At the HSE06 on r²SCAN geometries level, an O atom (bonded to 1 In and 2 Ga; 2.98 Å from the defect) at interstitial H (charge -1; as H on metal; nearest metals In at 1.8 Å, In at 1.8 Å, Ga at 3.0 Å, Ga at 3.1 Å and In at 3.3 Å) in amorphous oxide of In and Ga in the atomic ratio 2:1 (remark: such values missed their lab check; a learned potential made the glass; usually not the lowest form at this charge) shows a ¹⁷O quadrupole coupling constant (C_Q) of 5.77 MHz. At the r2SCAN level, an O atom (bonded to 2 In and 2 Zn; 3.06 Å from the defect) at interstitial H (charge -1; as a hydroxyl; nearest metals Zn at 2.2 Å, Zn at 2.4 Å, Zn at 2.5 Å, Zn at 2.5 Å and Zn at 2.6 Å) in amorphous oxide of In and Zn in the atomic ratio 1:2 (remark: such values missed their lab check; a learned potential made the glass; it may ionize in a larger cell; metals trap two of the electrons, and in HSE06 such forms are almost never as stable as charge +1; includes a lasting rearrangement of the glass) shows a ¹⁷O quadrupole coupling constant (C_Q) of -1.95 MHz and an asymmetry η$_Q$ of the quadrupole coupling tensor of 0.59. At the LAK on r²SCAN geometries level, an O atom (bonded to 1 Ga and 2 Zn at 1.81 to 1.95 Å) in amorphous Ga-Zn oxide (Ga:Zn = 1:1) (defect-free, quenched sample 3) (remark: such values missed their lab check; a learned potential made the glass) shows a ¹⁷O quadrupole coupling constant (C_Q) of 4.48 MHz. According to HSE06 on r²SCAN geometries, an O atom (bonded to 3 In and 1 Zn; 3.33 Å from the defect) at an O vacancy with one H 3.8 Å away (charge -1; as H on metal; the missing O was bonded to 3 In and 1 Zn; the metals nearest to the vacant site are Zn at 1.8 Å, In at 1.8 Å, In at 2.2 Å, Zn at 2.9 Å and In at 3.2 Å) in amorphous oxide of In and Zn in the atomic ratio 2:1 (remark: such values missed their lab check; a learned potential made the glass; it may ionize in a larger cell; metals trap two of the electrons, and in HSE06 such forms are almost never as stable as charge +1) has a ¹⁷O quadrupole coupling constant (C_Q) of 2.61 MHz. At the LAK on r²SCAN geometries level, an O atom (bonded to 1 In and 2 Ga at 1.91 to 2.10 Å) in amorphous In-Ga oxide (In:Ga = 1:2) (defect-free, quenched sample 7) (remark: such values missed their lab check; a learned potential made the glass) shows a ¹⁷O quadrupole coupling constant (C_Q) of 5.13 MHz. According to r2SCAN, an O atom (bonded to 4 In; 2.97 Å from the defect) at an O vacancy holding one H (charge +1; as H on metal; the missing O was bonded to 3 In; nearest metals In at 1.9 Å, In at 2.0 Å, In at 2.1 Å, In at 3.6 Å and In at 3.7 Å) in amorphous oxide of In and Zn in the atomic ratio 5:1 (remark: such values missed their lab check; a learned potential made the glass) has a ¹⁷O quadrupole coupling constant (C_Q) of 2.54 MHz and an asymmetry η$_Q$ of the quadrupole coupling tensor of 0.44. According to r2SCAN, an O atom (bonded to 1 In, 1 Ga and 1 Zn; 3.24 Å from the defect) at an O vacancy (charge +2; the missing O was bonded to 2 In, 1 Ga and 1 Zn; nearest metals In at 2.5 Å, Zn at 2.5 Å, In at 2.6 Å, Ga at 3.1 Å and Ga at 3.1 Å) in a-In–Ga–Zn–O with cation ratio In:Ga:Zn = 3:2:1 (remark: such values missed their lab check; a learned potential made the glass) has a ¹⁷O quadrupole coupling constant (C_Q) of 3.02 MHz and an asymmetry η$_Q$ of the quadrupole coupling tensor of 0.70. At the LAK on r²SCAN geometries level, an O atom (bonded to 2 Ga and 1 Zn; 1.61 Å from the defect) at interstitial H (charge +1; as a hydroxyl; nearest metals Zn at 2.4 Å, Zn at 2.4 Å, In at 2.5 Å, In at 2.6 Å and Ga at 2.7 Å) in a-In–Ga–Zn–O with cation ratio In:Ga:Zn = 2:1:2 (remark: such values missed their lab check; a learned potential made the glass) shows a ¹⁷O quadrupole coupling constant (C_Q) of 4.72 MHz. According to LAK on r²SCAN geometries, an O atom (bonded to 4 In; 3.27 Å from the defect) at interstitial H (charge -1; as a hydroxyl; nearest metals In at 2.6 Å, In at 2.7 Å, In at 2.7 Å, In at 2.9 Å and In at 3.5 Å) in amorphous In2O3 (remark: such values missed their lab check; a learned potential made the glass; it may ionize in a larger cell; metals trap two of the electrons, and in HSE06 such forms are almost never as stable as charge +1; includes a lasting rearrangement of the glass) has a ¹⁷O quadrupole coupling constant (C_Q) of -1.56 MHz. According to LAK on r²SCAN geometries, an O atom (bonded to 2 Ga and 1 Zn; 3.48 Å from the defect) at interstitial H (charge +1; as a hydroxyl; nearest metals Zn at 2.4 Å, Zn at 2.5 Å, Zn at 2.6 Å, Zn at 3.2 Å and Zn at 3.2 Å) in amorphous oxide of Ga and Zn in the atomic ratio 1:2 (remark: such values missed their lab check; a learned potential made the glass) has a ¹⁷O quadrupole coupling constant (C_Q) of 4.94 MHz. According to r2SCAN, an O atom (bonded to 1 In and 2 Ga; 2.74 Å from the defect) at an O vacancy with one H 2.3 Å away (charge -1; as H on metal; the missing O was bonded to 1 In, 2 Ga and 1 Zn; the metals nearest to the vacant site are Ga at 1.6 Å, In at 1.7 Å, Ga at 2.5 Å, Zn at 2.6 Å and In at 3.7 Å) in amorphous In-Ga-Zn oxide (In:Ga:Zn = 1:2:1) (remark: such values missed their lab check; a learned potential made the glass; metals trap two of the electrons, and in HSE06 such forms are almost never as stable as charge +1) has a ¹⁷O quadrupole coupling constant (C_Q) of 4.92 MHz and an asymmetry η$_Q$ of the quadrupole coupling tensor of 0.58. At the r²SCAN with semicore states level, an O atom (bonded to 4 In at 2.09 to 2.30 Å) (the higher in coupling of 2 such) in amorphous In-Ga-Zn oxide (In:Ga:Zn = 10:1:1) (defect-free, quenched sample 6) (remark: such values missed their lab check; a learned potential made the glass) shows a ¹⁷O quadrupole coupling constant (C_Q) of 2.88 MHz. According to r²SCAN with semicore states, an O atom (bonded to 4 Ga at 1.92 to 2.29 Å) in amorphous-phase Ga$_2$O$_3$ (defect-free, melt-quenched sample 7) (remark: such values missed their lab check; a learned potential made the glass) has a ¹⁷O quadrupole coupling constant (C_Q) of 4.00 MHz. According to LAK on r²SCAN geometries, an O atom (bonded to 1 In, 1 Ga and 2 Zn; 2.70 Å from the defect) at an O vacancy with one H 2.4 Å away (charge -1; as H on metal; the missing O was bonded to 2 In, 1 Ga and 1 Zn; the metals nearest to the vacant site are In at 1.7 Å, Ga at 1.9 Å, Zn at 2.3 Å, In at 2.6 Å and Zn at 3.4 Å) in amorphous In-Ga-Zn oxide (In:Ga:Zn = 1:3:6) (remark: such values missed their lab check; a learned potential made the glass; it may ionize in a larger cell; metals trap two of the electrons, and in HSE06 such forms are almost never as stable as charge +1) has a ¹⁷O quadrupole coupling constant (C_Q) of -2.88 MHz. According to HSE06 on r²SCAN geometries, an O atom (bonded to 3 Zn; to 4 Zn without the defect; 3.88 Å from the defect) at an O vacancy (charge +2; the missing O was bonded to 4 Zn; nearest metals Zn at 1.7 Å, Zn at 2.4 Å, Zn at 2.7 Å, Zn at 2.9 Å and In at 3.1 Å) in amorphous oxide of In and Zn in the atomic ratio 1:5 (remark: such values missed their lab check; a learned potential made the glass; includes a lasting rearrangement of the glass) has a ¹⁷O quadrupole coupling constant (C_Q) of 3.60 MHz. According to HSE06 on r²SCAN geometries, an O atom (bonded to 3 Ga; 3.89 Å from the defect) at an O vacancy with one H 2.4 Å away (charge -1; as H on metal; the missing O was bonded to 2 Ga and 1 Zn; the metals nearest to the vacant site are Ga at 1.5 Å, Zn at 1.7 Å, Ga at 2.1 Å, Ga at 2.6 Å and Ga at 2.9 Å) in amorphous oxide of Ga and Zn in the atomic ratio 5:1 (remark: such values missed their lab check; a learned potential made the glass; metals trap two of the electrons) has a ¹⁷O quadrupole coupling constant (C_Q) of 5.75 MHz.